| Compound | Space group | Theory | Hole effective mass m_h* in the (001) plane [mₑ] | m_h* along c [mₑ] |
|---|---|---|---|---|
| NaBCl4 | I-42m, tetragonal | DFT (r2SCAN) | 1.8 | 2.0 |